Calculated properties

At the dielectric-dependent PBE0 level, the single-layer MoSe$_2$/amorphous Al$_{0.6}$Zr$_{0.4}$O$_{1.7}$ interface (remark: a learned potential made the glass; this method failed its lab check) shows a calculated gate dielectric bandgap of 6.637 eV.
At the r2SCAN+rVV10 level, hexagonal Na$_3$P(0001) deposited on cubic InP(111)B shows a work of separation W$_{sep}$ of 1.16 J m⁻², a shortest film–substrate distance of 2.46 angstrom and an interface dipole potential of -1.64 eV.
According to r2SCAN+rVV10, MAX-phase Ti$_2$GaN(10$\bar{1}$0) deposited on zircon-type ZrSiO$_4$(100) has a shortest film–substrate distance of 1.97 angstrom and an interface dipole potential of 0.15 eV.
According to DFT-r2SCAN, ScPd$_2$Ga on a β-Ga$_2$O$_3$(001) substrate has an interface energy E$_{int}$ of -0.57 J m⁻².
According to r2SCAN+rVV10, P6/mmm TaB2(10-11) on I-42d AgGaS2(101) (remark: this method failed a lab check: work of separation) has a work of separation W$_{sep}$ of 1.34 J m⁻².
At the DFT-r2SCAN level, AlRu deposited on amorphous Al$_2$O$_3$ (remark: a learned potential made the glass; this method failed a lab check: effective work function on HfO₂) shows an effective gate work function φ$_m$,eff of 3.817 eV.
According to r2SCAN with HSE06 band edges, YSi on Si(001), with segregated Sn (remark: this method failed its lab check) has an n-type Schottky barrier height of 0.32 eV and a p-type Schottky barrier height of 0.80 eV.
At the r2SCAN+rVV10 level, chalcopyrite AgInTe$_2$(001) deposited on cubic Ag$_2$O(100) shows a work of separation W$_{sep}$ of 1.30 J m⁻², a shortest film–substrate distance of 2.04 angstrom and an interface dipole potential of -0.53 eV.
According to r2SCAN+rVV10, P63/mmc Ti(0001) on C2/m Al2O3(100) (remark: this method failed a lab check: work of separation) has a work of separation W$_{sep}$ of 1.28 J m⁻².
According to r2SCAN+rVV10 with HSE06 band edges, F-43m TiPtGe(100) on Fd-3m ZnRh2O4(100) has a valence-band offset (film minus the substrate) of 0.89 eV and a conduction-band offset (film minus the substrate) of -0.54 eV.
According to HSE06 + spin-orbit coupling, GaAs/AlAs0.875Sb0.125 on AlAs0.875Sb0.125(001) has a conduction-band offset (second layer minus the first layer) of 0.229 eV, a valence-band offset (first layer minus the second layer) of 0.404 eV, a calculated bandgap of the first layer of 1.112 eV and a calculated bandgap of the second layer of 1.745 eV.
At the DFT-r2SCAN level, ScAs on a Ga$_2$AsP(001) substrate shows an interface energy E$_{int}$ of 0.91 J m⁻².
At the DFT-r2SCAN level, Lu3Si5 on Si(001), with segregated Al shows an interface energy E$_{int}$ of 0.79 J m⁻².
At the r2SCAN+rVV10 with HSE06 band edges level, aragonite-type NdBO$_3$(100) with a hexagonal WC(11$\bar{2}$0) overlayer (remark: this method failed a lab check: a barrier's change between two metals on one substrate; 4f levels left out) shows an n-type Schottky barrier height of 2.39 eV and a p-type Schottky barrier height of 4.03 eV.
According to r2SCAN+rVV10, tetragonal AlInP$_2$(100) [zincblende (110)] deposited on tetragonal CdGeAs$_2$(110), lattice match 2 has an ideal work of separation of 1.00 J m⁻², a shortest cross-interface distance d$_{min}$ of 2.32 angstrom and an interface dipole energy of 0.19 eV.
According to r2SCAN with HSE06 band edges, VSn2 on CdTe(001) (remark: this method failed its lab check) has an n-type Schottky barrier height of 0.34 eV and a p-type Schottky barrier height of 0.91 eV.